Crystal; Space group; Case; Functional; Result
monoclinic Mg₂Si₅N₈; #4; -; r²SCAN; "shear modulus μ 98 GPa; elastic modulus 237 GPa"
orthorhombic Ir₃Co₇(115) slab; #38; -; r²SCAN; surface energy per unit area 2.18 J m-2
orthorhombic HfGe(210) slab; #62; -; GGA-PBEsol; surface energy per unit area 1.33 J m-2
cubic GaNi₂Mg; #225; nonmagnetic calculation; r²SCAN; heat of formation -0.30 eV atom⁻¹
alpha-NaAlO2; R-3m; -; r²SCAN+rVV10; bulk modulus K 154 GPa
2H-CdI2; P-3m1; (0001) surface, against: CdTe; band alignment (HSE06, as a correction to r²SCAN+rVV10); "electron injection barrier from CdTe at the most stable face (HSE06) 0.55 eV; VBO for holes coming from CdTe (HSE06, most stable face) 1.16 eV; barrier height min(Φe, Φh) from CdTe at the HSE06 level 0.55 eV"
triclinic FeGe₁₅Te₈Se₈; #1; -; r²SCAN; V/N 25.7 Å3/atom
rhombohedral Rh₄Hf₃; #148; -; r²SCAN; V/N 16.6 Å3/atom
hexagonal Zn₃Pd₂Sr; #191; -; r²SCAN; heat of formation -0.56 eV atom⁻¹
tetragonal CdAg₂SiO₄; #82; -; HSE; "calculated minimum direct band gap 2.19 eV; calculated energy gap including spin-orbit interaction 1.23 eV; mass density 6.44 g cm⁻³; energy above the lowest-energy combination of other phases 78 meV/atom"
tetragonal GaHg₂AgTe₄(001) slab; #121; -; HSE06, as a correction to r²SCAN+rVV10; "HSE06 ionisation potential (IP) 5.06 eV; HSE06 electron affinity of the most stable surface 4.33 eV"
KSn(C2O4)F; P21/c; -; r²SCAN+rVV10; "mass density 3.41 g cm⁻³; energy above the lowest-energy combination of other phases 126 meV/atom; atomization energy per atom 5.24 eV atom⁻¹"